RPA on r2SCAN's orbitals run on added sodium atom in amorphous SiOₓ at x = 1.75, charge q = +1, average of all cells (remark: not checked against measurements; the glass is a bond-switching model; from 1 of 2 cells) finished: r2SCAN-referenced change in the barrier to diffuse 10 Å away from the lowest site = 0.04 eV
PBE0-D3(BJ)/SMD//B3LYP-D4 run on aqueous cleavage of the Si-O bond of Si(OH)2-O in the ring Si(OH)2O(Si(OH)2O)3 (a cluster model of SiO2) by HF with H3O⁺, associative reaction path, 1 M etchant as a preformed complex, 3 added explicit waters (remark: this method missed its lab check; the change with temperature is unreliable) finished: decadic logarithm of the Eyring–Polanyi rate per bond in s⁻¹ at 80 °C with the pre-formed etchant complex at 1 mol dm⁻³ = 4.3
HSE06 on r2SCAN geometries run on InGaZnO4 in a low-density amorphous state at 5.24 g/cm³, O atom (bonded to 1 In, 1 Ga and 1 Zn; 3.57 Å from the defect) at interstitial H (charge -1; as a hydroxyl; nearest metals Zn at 2.3 Å, Zn at 2.6 Å, In at 2.9 Å, In at 3.0 Å and In at 3.3 Å) (remark: such values missed their lab check; a learned potential made the glass; metals trap two of the electrons, and in HSE06 such forms are almost never as stable as charge +1) finished: ¹⁷O quadrupolar coupling constant C_Q = 5.52 MHz
r2SCAN on HSE06 geometries run on diamond cubic Si (Fd-3m, no. 227), complex of a substitutional Sn impurity and an interstitial F atom (Sn(Si)–F(i)), charge 0, spin 1/2, about Cs symmetry, nucleus: Si with 3 Si at 2.33 Å and 1 Sn at 2.51 Å, 2.51 Å from the atom with the most spin (remark: this charge is never the stable one; probably depends on the cell's size; the isotropic part lacks core polarization) finished: isotropic hyperfine constant a(²⁹Si) = -40.8 MHz, ²⁹Si anisotropic hyperfine parameter b (with A∥ = a + 2b) = -3.36 MHz
r2SCAN+rVV10 run on zinc blende AlN with Zn on 4.17% of the cation sites and V on 2.08% of the cation sites, stress-free, one quasi-random Al45Zn2VN48 cell finished: effective coordination number of Al = 4.0, mean bond distance of Al to its bonded neighbours = 1.889 angstrom, effective coordination number of V = 4.0, mean bond distance of V to its bonded neighbours = 1.820 angstrom, effective coordination number of Zn = 4.0, mean bond distance of Zn to its bonded neighbours = 2.015 angstrom
DFT-PBEsol run on Cu (Fm-3m), Rh on Cu's site at the 1/2⟨110⟩ 60° dislocation, Burgers vector 1/2⟨110⟩, line along ⟨110⟩, glide plane (111), one defect per 7.6 Å of line finished: Rh nearest-neighbour distance at the dislocation core = 2.49 angstrom, Löwdin atomic charge of Rh at the dislocation core = -0.40 e, lowest-energy site to core center distance = 3.5 angstrom, excess Voronoi volume of its most stable site in the clean dislocation core = 5.9 %
RPBE ΔSCF on r2SCAN+rVV10 geometries run on Ir(111) with one fcc-bound O atom per four top-layer Ir atoms (2×2 periodicity), surface Ir atom (bonded to 9 Ir, and to Cl of the adsorbate; 1.2 Å below the adsorbate-free surface's top heavy atom; one of 3 alike) beside reacted Si2Cl6 (split into Cl2Si (on Ir and O), Cl3OSi (with O from the slab, on Ir) and Cl (on Ir)), surface concentration Γ = 0.98 nm⁻² (remark: its lab check passed, but had no case like this; other products may be lower) finished: binding energy Eb of the iridium 4f7/2 level with respect to the Fermi energy after calibration to one experimental line = 60.50 eV, Ir 4f7/2 chemical shift referenced to the substrate's own Ir 4f7/2 line = -0.31 eV
harmonic transition-state theory on RPBE//rev-vdW-DF2 run on CH3CHCHC* → CH2CHCHC* + H* on the Si-terminated tetragonal WSi2(112) surface (remark: the surface itself rearranges) finished: log10 of the reverse reaction rate per site in s⁻¹ at unit coverages and 300 °C = 0.1